* monoclinic Cd5HgO6 in No. 12: rev-vdW-DF2 mixing energy relative to HgO and CdO in the C2/c structure 21.73 meV per atom